According to DFT-r2SCAN, Ru3Pt5 (space group Cmmm) has an E_f of 0.06 eV per atom. According to SevenNet-l3i5 (machine-learned potential), AlGa2N2P (space group Imm2) has a lowest ω_opt(Γ) (< 0 if imaginary) of 133.0 1/cm.